DFT results

Within HSE06 ΔSCF on r2SCAN+rVV10 geometries, a Cl atom (in Cl2Zr; bonded to Zr; one of 2 alike) of the adsorbed product of the step O-H* + O-ZrCl3* → (O)2ZrCl2* + HCl (earlier: ZrCl4 binds at O-H and loses Cl as HCl) on hydroxylated α-cristobalite SiO2(101) (single silanols, 4.9 OH/nm²) (coverage 0.61 per nm²) (remark: not checked against measurements; the product may have lower forms) is found to have an EB(Cl 2p3/2) − EB(Cl 2p3/2, Cl bonded to Zr in ZrCl4 gas) of -1.00 eV. A Cl atom (bonded to 2 In of the surface) of reacted HfCl4 (split into Cl3Hf (on In and O) and Cl (on In)) on bare (111) slab of bixbyite-phase In2O3 (coverage 0.56 per nm²) was studied in PBEsol ΔSCF on r2SCAN+rVV10 geometries (remark: not checked against measurements; other products may be lower), where its EB(Cl 2p3/2) − EB(Cl 2p3/2, Cl bonded to Hf in HfCl4 gas) equals -2.77 eV. A Cl atom (bonded to Ta; accepting an H bond from N; one of 5 alike) of intact adsorbed TaCl5 on amorphous Si3N4 with NH2 and NH surface densities of 4.3 and 4.3 nm⁻², respectively (coverage 0.86 per nm²) was studied in PBEsol ΔSCF on r2SCAN+rVV10 geometries (remark: not checked against measurements; one small patch, and a learned potential made the glass; the surface is metastable, as it has a lower form; a bond of the surface opens), where its Cl 2p3/2 chemical shift referenced to gas-phase TaCl5, mean of 5 Cl bonded to Ta equals -3.37 eV. A Cl atom (bonded to Hf; Cl-Hf 2.31 Å) of intact adsorbed HfCl4 on clean (010) surface of β-Ga2O3 (coverage 0.73 per nm²) was studied in PBEsol ΔSCF on r2SCAN+rVV10 geometries (remark: not checked against measurements; the surface is metastable, as it has a lower form; at best metastable, as a reacted form is lower; a bond of the surface opens), where its EB(Cl 2p3/2) − EB(Cl 2p3/2, Cl bonded to Hf in HfCl4 gas) equals -1.57 eV. A Cl atom (bonded to Al of the surface; accepting an H bond from N) of reacted BCl3 (split into BCl2F (with F from the slab, with no bond to the surface) and Cl (on Al)) on AlN(10-10), with one F on each top Al and one H on each top N (coverage 1.08 per nm²) was studied in PBEsol ΔSCF on r2SCAN+rVV10 geometries (remark: not checked against measurements; other products may be lower), where its EB(Cl 2p3/2) − EB(Cl 2p3/2, Cl bonded to B in BCl3 gas) equals -1.80 eV. A Cl atom (bonded to W) of intact adsorbed WCl5 on bare Cu(111) (coverage 1.14 per nm²) was studied in RPBE ΔSCF on r2SCAN+rVV10 geometries (remark: not checked against measurements; may be in another magnetic state; a charge-transfer final state, so the main line may lie higher), where its Cl 2p3/2 binding energy shift relative to Cl bonded to H in gas-phase HCl (work function of the adsorbate-free surface added) equals -5.42 eV. A Cl atom (in Cl4Ta; bonded to Ta, and to Si of the surface) of reacted TaCl5 (split into Cl4Ta (on Si) and Cl (on Si)) on clean Si(100)-p(2×2) surface with asymmetric dimers (coverage 0.85 per nm²) was studied in r2SCAN ΔSCF on r2SCAN+rVV10 geometries (remark: not checked against measurements; other products may be lower), where its Cl 2p3/2 chemical shift referenced to gas-phase TaCl5, mean of 5 Cl bonded to Ta equals -1.32 eV, its initial-state contribution to the Cl 2p3/2 core-level shift relative to Cl bonded to Ta in gaseous TaCl5, a mean over 5 such atoms equals 0.58 eV and its ΔBE_final(Cl 2p3/2) vs. Cl bonded to Ta in gas-phase TaCl5, averaged over 5 atoms of this kind equals -1.90 eV. Within r2SCAN ΔSCF on r2SCAN+rVV10 geometries, a Cl atom (bonded to W) of intact adsorbed WCl5 on adsorbate-free Al(111) (coverage 0.91 per nm²) (remark: not checked against measurements; may be in another magnetic state; a charge-transfer final state, so the main line may lie higher) is found to have a Cl 2p3/2 binding energy shift relative to Cl bonded to H in gas-phase HCl (work function of the adsorbate-free surface added) of -6.33 eV and a Cl 2p3/2 BE shift due to final-state effects, referenced to Cl bound to H in HCl vapor (WF of the adsorbate-free surface added to the BE) of -4.19 eV. Within r2SCAN ΔSCF on r2SCAN+rVV10 geometries, a Cl atom (bonded to Hf; one of 4 alike) of intact adsorbed HfCl4 on Ge(100)-(2×1):H,OH with one of each on every dimer and all OH along the same edge of the row (coverage 0.78 per nm²) (remark: not checked against measurements; at best metastable, as a reacted form is lower) is found to have an EB(Cl 2p3/2) − EB(Cl 2p3/2, Cl bonded to Hf in HfCl4 gas) of -3.10 eV, an initial-state contribution to the Cl 2p3/2 core-level shift relative to Cl bonded to Hf in gas-phase HfCl4 of -1.76 eV and a screening contribution to the Cl 2p3/2 binding energy shift with respect to Cl bound to Hf in gaseous HfCl4 of -1.34 eV. A Cl atom (bonded to B; one of 2 alike) of intact adsorbed BCl3 on fluorinated (001)-oriented m-HfO2 slab with 7.6 bridge-bonded F atoms per nm² (coverage 0.95 per nm²) was studied in PBEsol ΔSCF on r2SCAN+rVV10 geometries (remark: not checked against measurements; one of several forms of this termination; the surface is metastable, as it has a lower form; partly dissociated, with a bond stretched by over 18%), where its EB(Cl 2p3/2) − EB(Cl 2p3/2, Cl bonded to B in BCl3 gas) equals -2.56 eV. A Cl atom (bonded to 3 Co of the surface) of the adsorbed product of the step WCl5 → WCl4* + Cl* on adsorbate-free Co(0001) (coverage 1.19 per nm²) was studied in r2SCAN ΔSCF on r2SCAN+rVV10 geometries (remark: not checked against measurements; the program warned about the relaxation's electronic state; the product may have lower forms), where its Cl 2p3/2 binding energy shift relative to Cl bonded to H in gas-phase HCl (work function of the adsorbate-free surface added) equals -3.81 eV, its Cl 2p3/2 BE shift, initial-state part (adsorbate-free surface WF added, reference: Cl bonded to H in gas-phase HCl) equals 0.55 eV and its Cl 2p3/2 BE shift due to final-state effects, referenced to Cl bound to H in HCl vapor (WF of the adsorbate-free surface added to the BE) equals -4.36 eV. Within PBEsol ΔSCF on r2SCAN+rVV10 geometries, a Cl atom (in CH3AlCl; bonded to Al, and to Zr of the surface; accepting an H bond from O) of the adsorbed product of the step O-H* + AlMe2Cl → O-AlMeCl* + CH4 on hydroxylated monoclinic ZrO2(001) surface (7.5 bridging OH/nm²) (coverage 0.93 per nm²) (remark: not checked against measurements; the product may have lower forms) is found to have a core-level Cl 2p3/2 binding-energy shift relative to Cl bonded to Al in gaseous AlMe2Cl of -1.93 eV.